Calculated properties

- Ca<sub>2</sub>Nb<sub>2</sub>O<sub>7</sub> (space group Fd-3m), K-for-Nb substitution, 1 in 8: DFT (PBEsol) substitution energy E<sub>sub</sub> 12.1 eV
- Au<sub>5</sub>Ag<sub>4</sub> (space group I4/mmm): DFT-LDA density of electronic states g(E) within roughly 0.4 eV on either side of the Fermi level 0.283 states/eV per atom
- K<sub>3</sub>NbSe<sub>2</sub>Te<sub>2</sub> (space group Fmm2): WC direction-averaged hole mass m<sub>h</sub> (harmonic mean) 0.783 m0
- SrTl2O2 (space group R-3m), sheet, 1 layer: vdW-DF-cx electron affinity (EA) 2.6 eV
- Ag3Al (space group P-6m2), (11-20) surface, 4.3 Å film: DFT (PBEsol) (remark: doubtful) density of electronic states g(E) within roughly 0.2 eV on either side of the Fermi level 0.522 states/eV per atom
- In2Ga2PAs3 (space group C2): DFT-LDA theoretical energy of the lowest unoccupied state relative to the highest occupied state 0.000 eV
- Mg<sub>3</sub>Ag<sub>3</sub>Zn<sub>2</sub>(100) surface (space group Immm), 8.3 Å film: HSEsol (remark: doubtful) density of electronic states g(E) within roughly 0.2 eV on either side of the Fermi level 0.226 states/eV per atom
- Y<sub>3</sub>PBi<sub>2</sub>(10-10) surface (space group P-3m1), 10.9 Å film: DFT (PBEsol) E<sub>vac</sub> − E<sub>F</sub> 3.4 eV
- IrCo (space group R3m), Fe-for-Co substitution (site 4 of 4), 25% Fe: DFT-LDA (remark: not the ground state) density of electronic states g(E) within roughly 0.4 eV on either side of the Fermi level 1.323 states/eV per atom, spin polarization P close to the Fermi level -10.21 %, net spin magnetic moment per cell 6.278 μ_B, largest atomic spin magnetic moment 1.951 μ_B
- V8Co (space group I4/mmm), (110) surface, 12.3 Å film: DFT (PBEsol) E<sub>vac</sub> − E<sub>F</sub> 4.9 eV
- ScRhCuAl (space group F-43m): hybrid DFT (HSE06) theoretical energy band gap 0.0 eV
- SnGe<sub>4</sub>SSe<sub>4</sub>(11-20) surface (space group R3m), 3.9 Å film: HISS theoretical minimum direct band gap 1.754 eV